According to PBEsol + Boltzmann transport with a constant relaxation time, cubic MoZn7 (Fm-3m) (r2SCAN lattice parameters and atomic positions) (remark: the same calculation in r2SCAN missed its lab check on Hall coefficients for a constant mean free path) has an ordinary low-field Hall coefficient RH at 295 K (negative for electrons) of -6.69 ×10⁻¹⁰ m³/C. At the r2SCAN ΔSCF on r2SCAN+rVV10 geometries level, an O atom (in C8H10O2Ru; bonded to C; one of 2 alike) of the adsorbed product of the step Ru(dmbd)(CO)3 → Ru(dmbd)(CO)2* + CO* (dmbd = 2,3-dimethylbutadiene) on pristine Pt(111) (surface coverage 0.94 nm⁻²) (remark: its lab check passed, but had no case like this; the program warned about the relaxation's electronic state; the product may have lower forms) shows an O 1s core-level binding energy (CLBE, Fermi-level reference, aligned to one measured peak) of 531.04 eV. According to DD-r2SCAN, C_O in beta-gallium oxide (C2/m) (O site with Ga coordination number 3 and average bond distance 1.91 Å, supercell moment 1 μB for charge +3, 0 μB for charge +2, metastable atomic arrangement for charge +2) (remark: it has rearranged away from the named sites; one charge is never the lowest (negative U); the host also self-traps holes; such barriers missed their lab check, and real ones can be far lower) has a classical barrier for hole capture at charge state +2 (configuration-coordinate diagram) of 0.76 eV and a Marcus hole-capture barrier, q = +2 of 0.37 eV. According to rev-vdW-DF2, atomic N on the W(110) surface (the most weakly bound atom of an adsorbed layer of 5.3 N atoms/nm² (3 per cell), with the others left on the surface, most stable site) has a largest shift in a host atom's position caused by all nitrogen atoms in the cell of 0.19 angstrom and a substrate distortion energy E_dist per cell from all nitrogen atoms combined of 0.54 eV. According to HSE06 on r2SCAN geometries, an O atom (bonded to 2 In, 1 Ga and 1 Zn; 3.65 Å from the defect) at interstitial H (charge +1; as a hydroxyl; nearest metals Zn at 2.5 Å, In at 2.6 Å, Ga at 2.9 Å, Zn at 2.9 Å and Zn at 3.1 Å) in a-InGaZnO4 cooled at a rate of 3 × 10¹² K/s (remark: such values missed their lab check; a learned potential made the glass; includes a lasting rearrangement of the glass) has a ¹⁷O quadrupole coupling constant (C_Q) of -2.81 MHz. According to a mean-field microkinetic model on optB88-vdW//rev-vdW-DF2 (worse than guessing on published processes), thermal ALD of Mo on Mo(110) using MoO2(acac)2 followed by Zn(C2H5)2 (doses: 10 Pa for 2 s then 100 Pa for 10 s, with 5 s purges, acac: acetylacetonate) (remark: this model missed its lab check; the model has no sink for the precursor's carbon, so any that stays limits growth; the cycles deposit an excess of the co-reactant's metal, with solid C favoured; the outcome rests on a by-product's vapour pressure, which is very unsure) has a net growth per cycle (GPC) of Mo at 100 °C of 0.00 atoms/nm². According to HISS, Au on Si's site in α-quartz SiO2 (P3221) (net spin 1 μB at charge 0 and 0 μB at charge -1) (remark: from an extrapolated curve; such barriers missed their lab check, and real ones can be far lower) has a classical barrier for hole capture at charge state -1 (configuration-coordinate diagram) of 0.66 eV. According to DFT (PBEsol), Hf0.5Zr0.5O2, polar orthorhombic phase (Pca21) ((101) film, +3% biaxial strain, Hf16Zr16O64 SQS cell, single domain, axis 1 = long axis, axis 3 ∥ P (fluorite reference)) (remark: not checked against measurements; functionals disagree widely) has an e33 of -2.31 C/m2. At the r2SCAN meta-GGA level, Cl substituting for Si at the (111) twin boundary in MnP-type NiSi (0.88 solute atoms per nm²) (remark: not checked against measurements) shows a segregation energy relative to the equivalent site in bulk NiSi (negative if bound), most stable site of -0.67 eV. According to HSE06 hybrid DFT, O vacancy near the amorphous HfO2/amorphous In3GaZn2O8 interface (d = 1.7 Å from interface 1 into a-In3GaZn2O8, first shell 1 Ga / 2 In / 1 Zn, EF = EV (a-In3GaZn2O8), μ ref. O2 molecule) (remark: one site in one model; not checked against measurements) has a formation energy for a defect charge of +1 of 2.57 eV and a formation energy for a defect charge of 0 of 4.00 eV. At the PBEsol on HSE06 geometries level, N on O's site in cubic Y2O3 (Ia-3) (charge +2, spin 1/2, about C1 symmetry, nucleus: Y with 5 O at 2.17 to 2.28 Å and 1 N at 2.55 Å, 2.55 Å from the atom with the most spin, mean of 2 alike) (remark: the isotropic part lacks core polarization) shows an isotropic hyperfine constant a of yttrium-89 of -12.6 MHz and a ⁸⁹Y uniaxial hyperfine constant (A∥ − a_iso)/2 of -3.09 MHz. According to ωB97M-V//r2SCAN+rVV10, methoxo(methyl)bis(methylcyclopentadienyl)hafnium adsorbed on a full inhibitor layer of trimethoxy(propyl)silane (bound by Si(nPr)(OMe)3 + H* → SiC5H13O2* + CH4O; 2.5 per nm²) on a-HfO2 with an OH site density of 6.7 sites/nm² (in-plane cell area 1.19 nm²) (remark: not checked against measurements; one patch of a glass that a learned potential made) has an energy of molecular adsorption, with negative values meaning bound of -0.98 eV. At the PBE0-D3(BJ)//ωB97X-D3(BJ) level, the I-loss channel forming AsO2⁻ in DEA to gaseous AsO2I (remark: not checked against measurements) shows a thermochemical onset at 0 K of -1.79 eV. At the HISS level, a stack of Al2SiO5 on GaN(0001) (GaN–Al2SiO5 interface 2, at the nitrogen face (000-1) of GaN) (remark: one small model of the interface; the same calculation in HSE06 missed its lab check) shows an energy by which the VBM of amorphous Al2SiO5 lies below the VBM of GaN of 1.19 eV and a conduction band offset (CBO) of amorphous Al2SiO5 relative to GaN, positive if the amorphous Al2SiO5 CBM is higher of 1.52 eV. At the r2SCAN+rVV10 level, wurtzite-type Al0.75Sc0.25N with yttrium substituted on 8.33% of the cation sites ((0001) layer biaxially strained by +1%, one Al32Sc12Y4N48 quasirandom cell, no configurational averaging) (remark: this method missed its lab check) shows an optical dielectric constant normal to the c-axis of 5.05 and an optical dielectric constant along the c-axis of 5.25. At the ωB97M-V//ωB97X-D3(BJ) level, gaseous GeCl2(NH2)2 (name: diaminodichlorogermane) shows a Ge 4s character of the excess-electron orbital in the relaxed anion of 25 %, a Cl 3p character of the excess-electron orbital in the relaxed anion of 25 %, a Ge 4p character of the excess-electron orbital in the relaxed anion of 22 %, a N 2p character of the excess-electron orbital in the relaxed anion of 22 %, an excess-electron MO fraction outside the free atoms' occupied AO shells (optimized anion) of 5 % and an RMS radius of the excess-electron orbital in the relaxed anion of 2.1 angstrom. At the r2SCAN meta-GGA level, an O atom (bonded to 1 In and 2 Ga; 3.02 Å from the defect) at an O vacancy holding one H (charge +1; as H on metal; the missing O was bonded to 1 In and 2 Ga; nearest metals Zn at 2.0 Å, In at 2.3 Å, Ga at 2.7 Å, Ga at 3.1 Å and Ga at 3.4 Å) in amorphous indium gallium zinc oxide with an atomic ratio of In:Ga:Zn = 1:4:1 (remark: not checked against measurements; a learned potential made the glass; includes a lasting rearrangement of the glass; without the cell's charged background, about 0.2 eV higher per unit of positive charge; with the core hole its sign may differ) shows an initial-state O 1s core-level shift (CLS) from the mean O binding energy in the defect-free film of 0.37 eV and a ΔEB(O 1s, initial state) with respect to the same site in the defect-free cell of 0.13 eV. According to RPBE//rev-vdW-DF2, Al(CH2CHCH2)I2 adsorbed on the Al/Rh-terminated RhAl(110) surface (remark: the same calculation in rev-vdW-DF2 missed its lab check; some starts fell apart, so it may be short-lived) has an E_ads (negative if bound) of -1.79 eV and a ΔEf [Al(s), CH4(g), HI(g), H2(g) reference] of 0.02 eV. At the r2SCAN+rVV10//rev-vdW-DF2 level, breakdown of Ru(C2H4)Cl3 already adsorbed on ruthenium (0001) into RuCl3* and C2H4* (remark: this method puts whole depositions too far uphill) shows a ΔE of reaction with adsorbates at infinite separation of 0.40 eV. At the DFT-LDA level, perovskite SrTiO3 with 2 Sn for Ti in 8 formula units (one quasi-random cell, stress-free, space group Cmc21, pseudocubic axes a ≤ b ≤ c, single domain at 0 K and fixed strain) (remark: the same calculation in r2SCAN+rVV10 missed its lab check; functionals disagree over twofold along one direction; the cell is polar, so this may be a frozen ferroelectric's response; omits the quantum motion that keeps real SrTiO3 non-polar) shows a lowest principal static dielectric constant of 95.3, a middle eigenvalue of the static dielectric tensor of 147 and a static dielectric constant κ along the highest-permittivity principal axis of 263. According to HSE06 on r2SCAN geometries, an In atom (with a share of the trapped electrons; neighbours O at 2.07, 2.19, 2.24 and 2.34 Å; nearest metal In at 2.98 Å; 3.42 Å from the defect) at an O vacancy holding one H (charge -1; as H on metal; the missing O was bonded to 2 In and 1 Zn; nearest metals Zn at 1.8 Å, In at 2.1 Å, In at 2.3 Å, In at 3.3 Å and In at 3.4 Å) in amorphous indium gallium zinc oxide with an atomic ratio of In:Ga:Zn = 2:1:3 (remark: such values missed their lab check, which had only other elements; a learned potential made the glass; metals trap two of the electrons, and in HSE06 such forms are almost never as stable as charge +1; includes a lasting rearrangement of the glass; the sign means little, as η is near 1) has a ¹¹⁵In nuclear quadrupole coupling constant (C_Q) of -237 MHz and an electric-field-gradient (EFG) asymmetry η of 0.90. At the r2SCAN+rVV10 level, the reaction N(g) → N(surface) on N-covered Ir(111) at a coverage of 5.2 N atoms/nm², starting from the clean surface (0.76 nm² slab cell) (remark: this method missed its lab check) shows an average ΔE of reaction over the coverage range from zero to the present coverage of -4.99 eV. According to r2SCAN-D4//ωB97X-D3(BJ), the formation of the SiFBr⁺/H⁻ ion pair in electron collisions with free SiHFBr molecules (remark: not checked against measurements) has a thermochemical onset at 0 K of 11.03 eV. At the ωB97M-V//ωB97X-D3(BJ) level, the gas-phase EI fragmentation pathway NbCl5(PH3) + e⁻ → NbCl4(PH3) + Cl⁺ + 2e⁻ (remark: not checked against measurements) shows a thermochemical onset at 0 K of 15.74 eV.